Calculations on PtSeTe (space group P3m1) (P3m1 order with 75% unlike pairs) with r2SCAN+rVV10 (remark: doubtful: it includes the strain energy of another functional's geometry) yield an energy difference ΔE with respect to the P-3m1 arrangement having 50% dissimilar-atom pairs of -6.720 meV atom⁻¹.